## Ta4V4FeCo3 (space group P422)
MACE-MPA-0 (machine-learned potential) results
shear modulus (VRH average): 54.39 GPa
Young's modulus (Voigt–Reuss–Hill average): 148.6 GPa
highest Gamma-point phonon wavenumber of the calculated cell: 264.4 cm-1
ΔE_mix vs. P4/nbm TaVCo and P4/nbm TaVFe: 4.198 meV/atom
ν_VRH: 0.366
speed of sound (longitudinal, polycrystalline): 4.757 km s⁻¹

## AlCd2CuS4 (space group I-4)
HSE06 results
remark: doubtful: the differences between the cells may be largely numerical noise or rounding
shear modulus (VRH average): 25.34 GPa
Young's modulus (Voigt–Reuss–Hill average): 69.09 GPa
C11: 118.2 GPa
C12: 86.88 GPa
C13: 71.75 GPa
C33: 85.57 GPa

## Ga4Te2SeS (space group Pm)
PET-MAD-S 1.6+D3(BJ) (machine-learned potential) results
shear modulus (VRH average): 14.61 GPa
Young's modulus (Voigt–Reuss–Hill average): 37.57 GPa
highest Gamma-point phonon wavenumber of the calculated cell: 322.8 cm-1
ΔE_mix vs. P2/m Ga2TeS and P2/m Ga2TeSe: 3.947 meV/atom
ν_VRH: 0.286

## Hg3Zn2SeTe4 (space group Imm2)
Stillinger-Weber (force field) results
shear modulus (VRH average): 17.25 GPa
Young's modulus (Voigt–Reuss–Hill average): 46.27 GPa
ν_VRH: 0.341
speed of sound (longitudinal, polycrystalline): 3.139 km s⁻¹
transverse acoustic velocity v_T in polycrystalline form: 1.543 km s⁻¹
Debye temperature from elastic constants: 165.5 K